Calculated properties

- gas-phase dissociative ionization e⁻ + SnMe3(CH2SiMe3) → SnMe3⁺ + CH2SiMe3 + 2 e⁻: r2SCAN-D4//ωB97X-D3(BJ) (remark: not checked against measurements) 0 K thermochemical threshold energy 9.13 eV
- gas-phase DEA reaction CBr₂I + e⁻ → CBrI + Br⁻: PBE0-D3(BJ)//ωB97X-D3(BJ) (remark: not checked against measurements) 0 K thermochemical threshold energy -0.66 eV
- gas-phase dissociative ionization e⁻ + NHMe → NMe⁺ (rearranged) + H + 2 e⁻, parent molecule: methylaminyl radical: PBE0-D3(BJ)//ωB97X-D3(BJ) (remark: not checked against measurements) 0 K thermochemical threshold energy 11.15 eV
- dipolar dissociation (DD) channel e⁻ + SiCl₂(OH)₂ → [OH]⁻ + [SiCl₂(OH)]⁺ + e⁻ (gas phase): r2SCAN-D4//ωB97X-D3(BJ) (remark: not checked against measurements) 0 K thermochemical threshold energy 11.42 eV
- gas-phase dissociative electron attachment e⁻ + GeH(vinyl) → Ge(vinyl) + H⁻: CCSD(T)//ωB97X-D3(BJ) (remark: not checked against measurements) 0 K thermochemical threshold energy 2.24 eV
- the gas-phase dissociative electron attachment e⁻ + YMe2(OH) → YMe(OH)⁻ + CH3: B2GP-PLYP-D3(BJ)//ωB97X-D3(BJ) (remark: not checked against measurements) 0 K thermochemical threshold energy 1.85 eV
- gas-phase dissociative ionization e⁻ + P2 → P⁺ + P + 2 e⁻, parent molecule: diphosphorus: ωB97M-V//ωB97X-D3(BJ) (remark: not checked against measurements) 0 K thermochemical threshold energy 15.35 eV
- gas-phase dissociative ionization e⁻ + InMe2(NH3) → InMe(NH3)⁺ + CH3 + 2 e⁻: ωB97M-V//ωB97X-D3(BJ) (remark: not checked against measurements) 0 K thermochemical threshold energy 7.88 eV
- the gas-phase ion-pair formation e⁻ + RuClBr3 → RuBr3⁺ + Cl⁻ + e⁻: PBE0-D3(BJ)//ωB97X-D3(BJ) (remark: not checked against measurements; a ground state's spin is unsure) 0 K thermochemical threshold energy 8.07 eV
- gas-phase ion-pair formation e⁻ + SiMe2(NH2) → SiMe(NH2)⁺ + CH3⁻ + e⁻: B2GP-PLYP-D3(BJ)//ωB97X-D3(BJ) (remark: not checked against measurements) 0 K thermochemical threshold energy 9.92 eV
- gas-phase dissociative ionization e⁻ + GeMeCl → GeCl⁺ + CH3 + 2 e⁻: B2GP-PLYP-D3(BJ)//ωB97X-D3(BJ) (remark: not checked against measurements) 0 K thermochemical threshold energy 10.01 eV
- the gas-phase dissociative electron attachment e⁻ + GaH(NH2)2 → Ga(NH2)2 + H⁻: ωB97M-V//ωB97X-D3(BJ) (remark: not checked against measurements) 0 K thermochemical threshold energy 2.79 eV